Simulation summary

We ran r²SCAN on a (001)-oriented scheelite NbYO₄ surface (5.4 Å slab) and found that its surface energy σ is 0.97 J/m2.

When a (010)-oriented TlKO surface [C2/m] (3.6 Å slab) is calculated with GGA-PBEsol, the surface energy σ is 0.33 J/m2.

When a (100)-oriented BiPd₂Ca₂ surface [P4/mbm] (3.9 Å slab) is calculated with HSE (remark: doubtful: it includes the strain energy of another functional's geometry), the surface energy σ is 0.82 J/m2.

When a (112̄0)-oriented AlWN₂ surface [P3m1] (7.5 Å slab) is calculated with MS-PBEl (remark: doubtful: it includes the strain energy of another functional's geometry), the surface energy σ is 1.59 J/m2.

We ran EAM (force field) on the (11-20) surface of NiCu3 [P-6m2] (6.2 Å film) and found that its surface energy σ is 2.39 J/m2.

When a (001)-oriented Al₄GaCu₇ surface [P1̄] (12.6 Å slab) is calculated with HISS (remark: doubtful: it includes the strain energy of another functional's geometry), the surface energy σ is 1.11 J/m2.

When a (110)-oriented SnZrTe₄ surface [Imma] (11.2 Å slab) is calculated with MACE-MPA-0 (machine-learned potential), the surface energy σ is 0.17 J/m2.

We ran r²SCAN on a (100)-oriented Ba₄SbTe₂Cl surface [I4/mmm] (6.9 Å slab) and found that its surface energy σ is 0.29 J/m2.

When the (11-20) surface of Hf3O [P6322] (13.8 Å film) is calculated with r²SCAN, the surface energy σ is 2.60 J/m2.

When a (101̄0)-oriented Al₆Ga₂Fe surface [P6̄2m] (12.1 Å slab) is calculated with LDA (remark: doubtful: it includes the strain energy of another functional's geometry), the surface energy σ is 1.16 J/m2.

When the (11-20) surface of Ti2CAs [R-3m] (6.3 Å film) is calculated with PET-OMAD-S (machine-learned potential), the surface energy σ is 2.22 J/m2.

When the (110) face of perite (BiPbO₂Cl) (15.3 Å slab) is calculated with PET-MAD-S 1.6+D3(BJ) (machine-learned potential), the surface energy σ is 0.59 J/m2.

We ran HSE on a (101̄0)-oriented SnAuSc surface [P6₃mc] (11.8 Å slab) (remark: doubtful: it includes the strain energy of another functional's geometry) and found that its surface energy σ is 1.42 J/m2.

When a (010)-oriented MoTi surface [Pmmn] (7.9 Å slab) is calculated with WC (remark: doubtful: it includes the strain energy of another functional's geometry), the surface energy σ is 2.84 J/m2.

We ran r²SCAN on a (112̄0)-oriented Al₂CoTi surface [R3̄m] (4.1 Å slab) and found that its surface energy σ is 1.64 J/m2.

We ran HSE on a (100)-oriented Ag₂La₄O surface [I4/mmm] (12.4 Å slab) (remark: doubtful: it includes the strain energy of another functional's geometry) and found that its surface energy σ is 0.86 J/m2.